At the r2SCAN level, Ta$_4$CN$_3$ (space group P6$_3$/mmc) shows a formation energy of -1.14 eV per atom.
At the r2SCAN+rVV10 level, Nb$_7$S$_{12}$F (space group P31m) shows a formation energy of -1.39 eV per atom.
At the r2SCAN level, Sr2GeSi7O18 (space group P1) shows a formation energy of -2.93 eV per atom.
At the r2SCAN level, Ca$_3$AsN (space group Pnma) shows a formation energy of -1.30 eV per atom.